Formula & Symmetry & Functional & Result & measured \\
\hline
YAP (yttrium orthoaluminate) & - & revPBE & cell parameter a 5.419 Å; b lattice parameter 7.488 Å; lattice parameter c 5.242 Å & a = 3.68 Å (perovskite, pseudocubic one-formula cell, on the paper's own axes) \\
defect chalcopyrite ZnGa2Se4 & I-4 & r2SCAN+D4 & cell parameter a 5.535 Å; lattice parameter c 10.873 Å & a = 5.496, c = 10.99 Å (thiogallate) \\